DFT results

## TiTa3Fe8 (R3m, No. 160)
r2SCAN results
C11: 333 GPa
C12: 121 GPa
C13: 101 GPa
C33: 333 GPa
C44: 93.5 GPa
C14: -17.3 GPa

## AgSn (Cmcm)
r2SCAN results
Fermi-level DOS projected onto Ag 4d orbitals (per eV per Ag atom): 0.056
Fermi-level DOS projected onto Sn 5s orbitals (per eV per Sn atom): 0.091
Fermi-level DOS projected onto Sn 5p orbitals (per eV per Sn atom): 0.47

## TaMnRhGa (F-43m, No. 216)
r2SCAN results
cell volume per atom: 13.9 Å^3/atom

## Sc2MgRu (P4/mmm)
r2SCAN results
rigidity modulus: 42.2 GPa
modulus of elasticity in tension: 106 GPa
lateral contraction ratio ν: 0.26
mass density: 4.42 g cm⁻³
bulk modulus under hydrostatic loading: 67.5 GPa
universal anisotropy factor AU: 1.7

## TiCu2Au3 (P4/mmm, No. 123)
r2SCAN results
net magnetization: 0.12 T
spin polarization at the Fermi level: 30 %

## Nb2OTe4Cl10 (P-1, No. 2)
r²SCAN+rVV10 results
nearest-neighbour bond length d(Nb–O): 1.88 Å
nearest-neighbour bond length d(Nb–Cl): 2.33 Å
Te–Te nearest-neighbor distance: 2.70 Å

## LaIr2Si4 (Pnma, No. 62)
r2SCAN results
ħω_p (intraband, unscreened): 3.02 eV
lowest unscreened intraband plasma energy over electric-field directions: 1.63 eV
first (lowest) plasmon energy: 17.76 eV
solar-weighted absorptance of an optically thick sample: 52 %
VLT (10 nm film): 25 %
spectral width of the hyperbolic regime: 0.00 eV

## Mn3Sb4(N2H4)2(OH)2S8 (P-1, No. 2)
r²SCAN+rVV10 results
density-of-states mass md* for holes: 12 m_0
NV (300 K): 1e+21 per cm³
separation of the two highest valence bands in the VBM spin channel: 0.06 eV